Ta2Fe4O9 (space group C2, #5) was studied in r2SCAN+U, where its largest atomic moment equals 3.45 μB, its magnetisation equals 0.00 T and its lead of parallel spins over the best other order equals -12 meV per magnetic atom.
CrLiF4 (space group I41md, #109) was studied in r2SCAN+U (remark: the magnetic order is undecided), where its largest atomic moment equals 2.37 μB, its magnetisation equals 0.56 T and its lead of parallel spins over the best other order equals 0.0 meV per magnetic atom.